Computed values

Crystal & Symmetry & Case & Theory & Remark & Result \\
\hline
ordered Hf$_{0.5}$Zr$_{0.5}$O$_{2}$ & P-1 & Si-for-Hf substitution (Si$_\text{Hf}$), ordered alloy & r2SCAN & - & r$_{min}$(Si–O), charge state q = +4 1.68 angstrom; displacement of Si from the lattice site in charge state +4 0.58 angstrom; r$_{min}$(Si–O), charge state q = +3 1.71 angstrom; displacement of Si from the lattice site in charge state +3 0.44 angstrom; r$_{min}$(Si–O), charge state q = +2 1.65 angstrom; displacement of Si from the lattice site in charge state +2 0.62 angstrom \\
B-Ta2O5 & C2/c & Si on O's site, on the 4e site with 2 Ta neighbours at a mean 1.91 Å & r2SCAN & - & r$_{min}$(Si–O), charge state q = +6 1.74 angstrom; displacement of Si from the lattice site in charge state +6 1.93 angstrom; r$_{min}$(Si–O), charge state q = +4 1.71 angstrom; displacement of Si from the lattice site in charge state +4 2.12 angstrom; r$_{min}$(Si–O), charge state q = +2 1.70 angstrom; displacement of Si from the lattice site in charge state +2 1.90 angstrom \\
α-Al2O3 & R-3c & Si on Al's site & HSE06 & - & r$_{min}$(Si–O), charge state q = +1 1.77 angstrom; displacement of Si from the lattice site in charge state +1 0.05 angstrom; r$_{min}$(Si–O), charge state q = -1 1.97 angstrom; displacement of Si from the lattice site in charge state -1 0.27 angstrom \\
ferroelectric LiTaO3 & R3c & Si on O's site & r2SCAN & - & r$_{min}$(Si–O), charge state q = +6 1.79 angstrom; displacement of Si from the lattice site in charge state +6 3.28 angstrom; r$_{min}$(Si–O), charge state q = +4 1.83 angstrom; displacement of Si from the lattice site in charge state +4 2.03 angstrom; r$_{min}$(Si–O), charge state q = +2 1.71 angstrom; displacement of Si from the lattice site in charge state +2 1.07 angstrom \\
zinc indium gallium oxide (ZnInGaO$_{4}$) & R3m & Si-for-O substitution (Si$_\text{O}$), Wyckoff 3a site, coordinated by 1 Zn and 3 In, mean neighbour distance 2.13 Å & r2SCAN & - & r$_{min}$(Si–O), charge state q = +6 1.62 angstrom; displacement of Si from the lattice site in charge state +6 2.36 angstrom; r$_{min}$(Si–O), charge state q = +4 1.62 angstrom; displacement of Si from the lattice site in charge state +4 3.10 angstrom \\
HfO2 & Pca21 & Si on Hf's site & r2SCAN & this charge state isn't settled & r$_{min}$(Si–O), charge state q = +4 1.70 angstrom; displacement of Si from the lattice site in charge state +4 0.70 angstrom; r$_{min}$(Si–O), charge state q = +2 1.73 angstrom; displacement of Si from the lattice site in charge state +2 0.38 angstrom; r$_{min}$(Si–O), charge state q = +1 1.79 angstrom; displacement of Si from the lattice site in charge state +1 0.37 angstrom \\
ferroelectric LiNbO$_{3}$ & R3c & Si-for-O substitution (Si$_\text{O}$) & DD-RSH-CAM & - & r$_{min}$(Si–O), charge state q = +1 1.65 angstrom; displacement of Si from the lattice site in charge state +1 1.53 angstrom; r$_{min}$(Si–O), charge state q = -1 1.67 angstrom; displacement of Si from the lattice site in charge state -1 0.78 angstrom; r$_{min}$(Si–O), charge state q = -2 1.71 angstrom; displacement of Si from the lattice site in charge state -2 1.00 angstrom \\
YAG (Y$_{3}$Al$_{5}$O$_{12}$) & - & Si interstitial defect (Si$_\text{i}$) & HSE06 & - & r$_{min}$(Si–O), charge state q = +4 1.59 angstrom; r$_{min}$(Si–O), charge state q = +2 1.64 angstrom; r$_{min}$(Si–O), charge state q = 0 1.70 angstrom \\
romarchite (SnO) & - & Si-for-Sn substitution (Si$_\text{Sn}$) & HSE06 & - & r$_{min}$(Si–O), charge state q = +2 1.68 angstrom; displacement of Si from the lattice site in charge state +2 1.26 angstrom; r$_{min}$(Si–O), charge state q = +1 1.77 angstrom; displacement of Si from the lattice site in charge state +1 0.64 angstrom; r$_{min}$(Si–O), charge state q = 0 1.74 angstrom; displacement of Si from the lattice site in charge state 0 0.42 angstrom \\
ordered inverse spinel Zn$_{2}$SnO$_{4}$ & P4$_{1}$22 & Si-for-Zn substitution (Si$_\text{Zn}$), 4c site, 4-fold coordinated by oxygen, average site–O distance 1.99 Å & r2SCAN & - & r$_{min}$(Si–O), charge state q = +2 1.66 angstrom; displacement of Si from the lattice site in charge state +2 0.02 angstrom \\
tetragonal GeO$_{2}$ & - & Si-for-Ge substitution (Si$_\text{Ge}$) & DD-RSH-CAM & - & r$_{min}$(Si–O), charge state q = +2 1.68 angstrom; displacement of Si from the lattice site in charge state +2 0.27 angstrom; r$_{min}$(Si–O), charge state q = +1 1.73 angstrom; displacement of Si from the lattice site in charge state +1 0.18 angstrom; r$_{min}$(Si–O), charge state q = 0 1.79 angstrom; displacement of Si from the lattice site in charge state 0 0.00 angstrom \\
alpha-Ga$_{2}$O$_{3}$ & - & Si-for-O substitution (Si$_\text{O}$) & r2SCAN & - & r$_{min}$(Si–O), charge state q = 0 1.79 angstrom; displacement of Si from the lattice site in charge state 0 0.87 angstrom; r$_{min}$(Si–Ga), charge state q = -2 2.15 angstrom; displacement of Si from the lattice site in charge state -2 0.06 angstrom \\
rhombohedral YOF & - & Si-for-F substitution (Si$_\text{F}$) & r2SCAN & this charge state isn't settled & r$_{min}$(Si–O), charge state q = +5 1.71 angstrom; displacement of Si from the lattice site in charge state +5 2.01 angstrom; r$_{min}$(Si–O), charge state q = +3 1.71 angstrom; displacement of Si from the lattice site in charge state +3 2.34 angstrom; r$_{min}$(Si–O), charge state q = 0 1.82 angstrom; displacement of Si from the lattice site in charge state 0 1.73 angstrom \\
rutile SnO2 & P42/mnm & interstitial Si & HSE06 & this charge state isn't settled & r$_{min}$(Si–O), charge state q = +4 1.71 angstrom \\
monoclinic ZrO$_{2}$ & - & Si-for-Zr substitution (Si$_\text{Zr}$) & HSE06 & this charge state isn't settled & r$_{min}$(Si–O), charge state q = +4 1.68 angstrom; displacement of Si from the lattice site in charge state +4 0.58 angstrom; r$_{min}$(Si–O), charge state q = +2 1.65 angstrom; displacement of Si from the lattice site in charge state +2 0.21 angstrom; r$_{min}$(Si–O), charge state q = 0 1.64 angstrom; displacement of Si from the lattice site in charge state 0 0.55 angstrom \\
tungsten oxide (WO$_{3}$) & P2$_{1}$/c & Si interstitial defect (Si$_\text{i}$) & DD-RSH-CAM & - & r$_{min}$(Si–O), charge state q = +4 1.65 angstrom \\